{"formula": "LiHfRhPb", "sg": "#216", "xc": "r2SCAN", "remark": "doubtful", "m_e* [mₑ]": 2.20}
{"formula": "In3AlAs3Sb", "sg": "#160", "xc": "HISS", "m_e* [mₑ]": 0.06}
{"formula": "NaLiSeO4", "sg": "#82", "xc": "TASK", "m_e* [mₑ]": 1.03}
{"formula": "ZnGe2O5", "sg": "#15", "xc": "PBEsol", "m_e* [mₑ]": 0.26}
{"formula": "HfSiGe2O8", "sg": "#10", "xc": "r2SCAN", "m_e* [mₑ]": 0.44}
{"formula": "Rb2Pt3Se4", "sg": "Fmmm", "xc": "vdW-DF3-opt2", "m_e* [mₑ]": 0.62}
{"formula": "KRbAgRhF6", "sg": "#216", "xc": "OFR2", "m_e* [mₑ]": 0.93}
{"formula": "Cs2Li2TiTe4", "sg": "#21", "xc": "HSE06", "m_e* [mₑ]": 1.57}
{"formula": "TiSn2S4Se2", "sg": "P-3m1", "xc": "rVV10", "remark": "doubtful: the gap is so narrow that the bands may be inverted", "m_e* [mₑ]": 0.78}
{"formula": "CsRbLi3Br5", "sg": "Cm", "xc": "PBEsol", "m_e* [mₑ]": 0.35}
{"formula": "MgSnPSb", "sg": "#24", "xc": "PBEsol", "m_e* [mₑ]": 0.07}
{"formula": "scandium niobate (ScNbO4)", "sg": "#88", "xc": "HLE17", "m_e* [mₑ]": 2.13}
{"formula": "AgGa2AsSe2", "sg": "#119", "xc": "HLE17", "m_e* [mₑ]": 0.08}
{"formula": "B4N3P", "sg": "#6", "xc": "r2SCAN", "m_e* [mₑ]": 0.43}
{"formula": "Lu4Te3SeS3", "sg": "#5", "xc": "AK13", "remark": "doubtful", "m_e* [mₑ]": 0.54}
{"formula": "YScAlN3", "sg": "#12", "xc": "r2SCAN", "m_e* [mₑ]": 0.32}